Computed values

[DFT-r2SCAN] PdAgZn6 (space group No. 187): L* (CIELAB colour) = 77, colour parameter a* = 22, b* (CIELAB color) = -4, C* value in CIELAB color space = 22